{"formula": "Ta(NH2)(HI)I adsorbed on N-terminated ε-TaN(10-11)", "xc": "rev-vdW-DF2", "remark": "some starts fell apart, so it may be short-lived", "shortest interfacial Ta–N bond, adsorbate Ta to surface N [Å]": 2.01, "shortest bond from adsorbate Ta to surface Ta [Å]": 2.74, "shortest interfacial I–Ta bond, adsorbate I to surface Ta [Å]": 3.01, "shortest interfacial N–Ta bond, adsorbate N to surface Ta [Å]": 2.21, "d_Ta–I of the adsorbed species [Å]": 2.92, "d_I–H of the adsorbed species [Å]": 1.69}